{"compound": "Ru (0001), bare", "system": "reaction [C4H11O3P]* + Ru(PhEt)(Et-chd) → [C4H11O3P]Ru(PhEt)* + Et-chd (Ru(PhEt)(Et-chd) = (1-ethyl-1,4-cyclohexadiene)(ethylbenzene)ruthenium) at a full inhibitor layer of butylphosphonic acid (bound by BuPO3H2 → PC4H10O3* + ½ H2; 5.7 per nm²), 1.57 nm² cell, gas at 10 Pa", "method": "transition-state theory on r²SCAN+rVV10", "remark": "not checked against measurements; crowded by its periodic images; from a constrained structure, not a true saddle; its electronic state is in doubt; the final products' energy is unknown; the reference layer relaxed to a lower form; with estimated vibrations", "log10 of the net rate per site in s⁻¹ at 150 °C, for this reaction in the absence of competing ones": -74.0, "log10 of the net rate per site in s⁻¹ at 250 °C, for this reaction in the absence of competing ones": -59.9, "log10 of the net rate per site in s⁻¹ at 350 °C, for this reaction in the absence of competing ones": -50.3}
{"compound": "t-ZrO₂ (101) slab in vacuum (P42/nmc, 6 cation layers)", "system": "indexed on a 3.6 × 3.6 × 5.2 Å cell, bare, doped with 2 Y for Zr and 1 O vacancy per 45 Å² cell, dopants in the second cation layer", "method": "PBEsol on r²SCAN+rVV10 geometries", "remark": "not checked against measurements", "solution energy E_sol with respect to C-type Y₂O₃ and monoclinic ZrO₂ [eV per Y]": -0.573, "ΔE_vac(doped) − ΔE_vac(undoped) with ΔE_vac taken as dopant-side face minus far face [eV]": -0.95}
{"compound": "low-density a-InGaZnO₄ (ρ = 4.75 g/cm³)", "system": "Ga atom (bonded to 4 O; 3.82 Å from the defect) at interstitial H (charge +1; as a hydroxyl; nearest metals Zn at 2.3 Å, Zn at 2.4 Å, In at 2.6 Å, Zn at 2.7 Å and Ga at 2.9 Å)", "method": "LAK on r²SCAN geometries", "remark": "such values missed their lab check; a learned potential made the glass", "C_Q (e²qQ/h) of ⁷¹Ga [MHz]": 18.0}
{"compound": "single I_Al defect 4.0 Å beneath the Al-terminated Al₃Ta(110) surface", "method": "r²SCAN+rVV10 on rescaled rev-vdW-DF2 geometries", "remark": "the same calculation in rev-vdW-DF2 missed its lab check on pure metals", "incorporation energy of I in place of Al (I supplied by gaseous HI minus ½ H₂, displaced atom going to crystalline Al) [eV]": 4.95}
{"compound": "In–O bond-breaking reaction in the etching of In₂O₃ by aqueous HF₂⁻ with NH₄⁺, modeled by the In(OH)₂(H₂O)-OIn(OH)₂(H₂O) cluster", "system": "3 further explicit waters, etchant at 1 mol/L, its parts already together, a path on which the metal first binds the new group", "method": "B3LYP-D4/C-PCM", "remark": "this method missed its lab check; rough, as its top isn't a saddle; the metal has fewer neighbors than in many solids, so may react far more easily than its film; the metal may hold too few waters; ωB97M-V's barriers on metals are below measured ones; forms with a further bridge, which can be much lower, were left out", "ΔG(lower → upper point) at T = 25 °C using the barrier-determining pair from ωB97M-V [kJ/mol]": 32.3}
{"compound": "reaction NH* → H* + N* on Mo/Si-terminated tetragonal MoSi2(110)", "method": "optB88-vdW//rev-vdW-DF2", "remark": "not checked against measurements", "reaction energy with each species adsorbed separately [eV]": 0.10}
{"compound": "amorphous As2Se3", "system": "reaction As-Se + H2O → As-OH + H-Se of one molecule with one As-Se bond, at one 2.4 Å bond picked for a low transition state and for a low product, with the attacked As bonded to 3 Se, and the leaving Se to 2 As at an angle of 86° to the bond", "method": "r²SCAN+rVV10", "remark": "this method missed its lab check on reaction energies; a learned potential made the glass; the molecule falls apart with next to no barrier", "ΔG of reaction at 25 °C, 1 bar per gas [eV]": 0.73, "ΔG of reaction at 400 °C, 1 bar per gas [eV]": 1.32, "ΔG of reaction at 900 °C, 1 bar per gas [eV]": 2.05}
{"compound": "polar orthorhombic (Pca21) ZrO₂ with Sc on 3.12% of the cation sites and Ta on 3.12% of the cation sites", "system": "stress-free, one quasi-random Zr30ScTaO64 cell, lowest unconstrained path found for polarization reversal in 32 formula units", "method": "r²SCAN+rVV10", "volume per cation at the transition state [Å3]": 33.79, "theoretical band-gap energy (at the transition state) [eV]": 4.38}
{"compound": "gaseous GeO2⁻", "system": "doublet, anion of: germanium dioxide", "method": "ωB97X-D3(BJ)", "Ge–O distance (center to ligand) [angstrom]": 1.686, "angle O-Ge-O [degrees]": 132}
{"compound": "Li2IrIn", "space_group": "F-43m", "method": "RPBE", "a-axis lattice constant [angstrom]": 6.375}
{"compound": "reaction Ni(dmap)2(g) + 2 SiH4(g) → NiSi2(s) + CH3N(CH3)CH2C(CH3)O(g) + CH3NCH2(g) + 3/2 C2H2(g) + 11/2 H2(g) + H2O(g)", "system": "dmap: 1-dimethylamino-2-propoxide", "method": "RPBE//rev-vdW-DF2", "remark": "this method missed its lab check, putting depositions too far uphill", "ZPE-uncorrected reaction energy (electronic energies only) [eV]": 2.96, "Gibbs free energy of reaction at 200 °C and 1 bar partial pressure of each gas [eV]": -2.87, "Gibbs free energy of reaction at 300 °C and 1 bar partial pressure of each gas [eV]": -3.91, "Gibbs free energy of reaction at 400 °C and 1 bar partial pressure of each gas [eV]": -4.97}
{"compound": "gaseous SiMe(NCO)", "system": "name: (isocyanato)(methyl)silicon", "method": "ωB97M-V//ωB97X-D3(BJ)", "spin multiplicity of the lowest electronic state": 1}
{"compound": "rutile titanium(IV) oxide", "system": "V_O center, charge +1, spin 1/2, about Cs symmetry, nucleus: Ti with 6 O at 1.87 to 2.02 Å, 2.82 Å from the atom with the most spin", "method": "HSE", "remark": "not checked against measurements; the defect's images may have set the spin's place; its structure isn't quite that of the measured centre", "CQ(⁴⁷Ti) [MHz]": 24.1, "asymmetry parameter of the electric-field-gradient (EFG) tensor": 0.20}
{"compound": "the reaction Ni(Cp)* → Ni(cyclo[CCHCHCHCH])* + H* on Ni/Si-terminated NiSi(010) (axes b < a < c)", "method": "RPBE//rev-vdW-DF2", "remark": "this method puts whole depositions too far uphill", "reaction energy with each species adsorbed separately [eV]": 0.12}
{"compound": "α-quartz SiO2", "space_group": "P3221", "system": "F on O's site next to P on Si's site, charge -1, spin 1/2, about C1 symmetry, nucleus: F with 1 Si at 1.69 Å, part of the defect, 2.64 Å from the atom with the most spin", "method": "r²SCAN on HSE06 geometries", "remark": "this charge is never the stable one; in a test radical the isotropic part was over 25% off the all-electron value", "a_iso(¹⁹F) [MHz]": 151, "b(¹⁹F) in A∥ = a + 2b [MHz]": 66.6}
{"compound": "H:InP(001)-2×2", "system": "reaction In(CH3)3(g) + H* → In(CH3)2* + CH4(g) (exchange with a surface group; the molecule's C atom bonds to the surface group's H atom, and the rest of the molecule stays on the surface) at a surface P atom, one H on each dimer, 1.39 nm² cell", "method": "ωB97M-V//r²SCAN+rVV10", "remark": "not checked against measurements", "activation barrier relative to the adsorbed state [eV]": 1.31, "transition state energy with respect to the isolated reactants [eV]": 0.28, "reverse barrier from the adsorbed products [eV]": 1.48}
{"compound": "amorphous oxide with a metal composition of In:Ga:Zn = 2:2:1", "system": "In atom (bonded to 6 O at 2.06 to 2.43 Å), defect-free, quenched sample 6", "method": "r²SCAN", "remark": "such values missed their lab check, which had only other elements; a learned potential made the glass", "¹¹⁵In NMR quadrupolar coupling parameter C_Q [MHz]": -276, "EFG tensor asymmetry": 0.47}
{"compound": "wurtzite GaN with Zn on 4.17% of the cation sites and Ti on 4.17% of the cation sites", "system": "stress-free, one quasi-random Ga44Zn2Ti2N48 cell", "method": "r²SCAN", "remark": "the same calculation in r2SCAN+rVV10 missed its lab check", "high-frequency relative permittivity ε∞ perpendicular to c": 5.54, "ε∞ (E ∥ c)": 5.75}
{"compound": "β-Si₃N₄(0001) functionalized with NH₂ at 6.0/nm² and NH at 6.0/nm²", "system": "band of the Si-N stretch of NH2 bonded to Si (mixed with the motion of the slab's own bonds; one mode per cell) at the reacting site after the step N-MoF5* + NH3 → N-MoF4(NH2)* + HF (earlier: MoF6 binds at N-H and loses F as HF; one surface proton had also moved), 1.5 nm² cell", "method": "rev-vdW-DF2", "remark": "the product may have lower forms", "⟨d⟩ of the stretching bonds [angstrom]": 1.737}
{"compound": "gaseous WF5(SMe)", "method": "PBE0-D3(BJ)", "dipole moment [D]": 3.49, "HOMO energy, E_HOMO [eV]": -8.35, "theoretical E_gap (HOMO-LUMO) [eV]": 4.24, "zero-point vibrational energy [kJ/mol]": 134.6, "entropy at 298 K and standard pressure [J/(mol K)]": 433, "harmonic wavenumber of the most intense infrared absorption [cm^-1]": 688}
{"compound": "gas-phase electron-impact dissociative ionization e + SbOBr₂ → SbOBr⁺ + Br + 2e", "method": "ωB97M-V//ωB97X-D3(BJ)", "remark": "not checked against measurements", "thermodynamic threshold (T = 0 K) [eV]": 10.92}
{"compound": "gaseous Ta(NtBu)(NMe2)2", "system": "name: (tert-butylimido)bis(dimethylamido)tantalum", "method": "ωB97M-V without VV10//ωB97X-D3(BJ)", "dipole moment [D]": 2.26}
{"compound": "the reaction SiCl3OC(CH3)(CHC(CH3)(O))* → SiCl2OC(CH3)(CHC(CH3)(O))* + Cl* on Si-terminated IrSi(011) (axes b < a < c)", "method": "harmonic transition-state theory on r²SCAN+rVV10//rev-vdW-DF2", "remark": "the same calculation in rev-vdW-DF2 missed its lab check on barriers", "log₁₀(k_−1/s⁻¹), reverse step, per site with θ = 1 for each reacting adsorbate, T = 300 °C": -7.4, "base-10 logarithm of the reactive sticking coefficient at 300 °C": 0.0}
{"compound": "amorphous Si4O5N2", "system": "one H2O molecule, at one cell's lowest site, centred 2.36 Å from the nearest atom of the undisturbed glass, closest contact H to O 1.34 Å", "method": "PBE0-D3(BJ) on r²SCAN+rVV10 geometries", "remark": "not checked against measurements; a learned potential made the glass; bonds of the glass change; for the intact gas, which may also react with the glass", "solution energy (relative to the free gas, negative if bound) [eV]": -1.08}
{"compound": "Kr + Mo system (two neutral atoms in free space)", "system": "lowest electronic state found, relative to the separate atoms", "method": "scalar-relativistic PBE0", "remark": "not checked against measurements", "interatomic potential energy U(r) at r = 2.2 Å [eV]": 2.275, "interatomic potential energy U(r) at r = 2.4 Å [eV]": 1.151, "interatomic potential energy U(r) at r = 2.6 Å [eV]": 0.603, "interatomic potential energy U(r) at r = 2.8 Å [eV]": 0.326, "interatomic potential energy U(r) at r = 3 Å [eV]": 0.180, "interatomic potential energy U(r) at r = 3.25 Å [eV]": 0.086}
{"compound": "initially bare W(110), after adsorbing 4.7 H per nm²", "system": "0.85 nm² cell", "method": "rev-vdW-DF2//r²SCAN+rVV10", "remark": "r2SCAN+rVV10 missed its lab check on level shifts", "work function (WF) [eV]": 4.91, "work-function difference, modified minus unmodified surface [eV]": -0.09}
{"compound": "the gas-phase dissociative ionization e⁻ + AlCl(NiPr2) → Al(NiPr2)⁺ + Cl + 2 e⁻", "method": "B2GP-PLYP-D3(BJ)//ωB97X-D3(BJ)", "remark": "not checked against measurements", "thermodynamic threshold (T = 0 K) [eV]": 10.69}
{"compound": "Si(111) terminated with one F per outermost Si atom", "system": "etch step (*Si)3SiF + CF3(g) → (*Si)2SiF(CF3) + *Si• (CF3• breaking the Si-Si back bond), 1.15 nm² cell", "method": "r²SCAN+rVV10", "remark": "this method missed its lab check on barriers; semilocal DFT tends to lower or remove radicals' barriers", "activation barrier relative to the adsorbed state [eV]": 0.69, "TS energy relative to separated reactants [eV]": 0.49, "highest overall barrier between any state and a later state on the energy profile [eV]": 0.69}
{"compound": "zinc-blende GaAs", "space_group": "F-43m", "system": "S on As's site next to Si on As's site, charge 0, Cs symmetry, local vibrational mode: the highest of 3", "method": "r²SCAN", "mode frequency (harmonic) [cm^-1]": 400, "harmonic vibrational frequency (64-site supercell, single k-point) [cm^-1]": 393, "harmonic frequency with the defect's ²⁸Si replaced by ³⁰Si [cm^-1]": 389}
{"compound": "Ti (single atom) / free-standing pristine 1L 1H-MoTe₂", "method": "r²SCAN+rVV10", "remark": "not checked against measurements; a trap on the path costs more to leave; assumes that the spin changes freely", "permeation barrier across the sheet, referenced to the landing site [eV]": 0.76}
{"compound": "Mo (110), bare", "system": "reaction [C6H17N2Si]* + Mo(CO)6 → [C6H17N2Si]Mo(CO)5* + CO at a full inhibitor layer of bis(dimethylamino)dimethylsilane (bound by SiMe2(NMe2)2 → SiC6H17N2* + ½ H2; 2.0 per nm²), 1.54 nm² cell", "method": "rev-vdW-DF2//r²SCAN+rVV10", "remark": "not checked against measurements; other bonds change too", "reaction energy to the adsorbed products, relative to the separated reactants [eV]": 0.33, "overall reaction energy, separated reactants to separated products [eV]": 0.49}
{"compound": "CNH₂ adsorbate on RuAl(100), Al-terminated", "method": "RPBE//rev-vdW-DF2", "remark": "the same calculation in rev-vdW-DF2 missed its lab check", "formation energy relative to CH₄(g), NH₃(g) and H₂(g) [eV]": 2.86}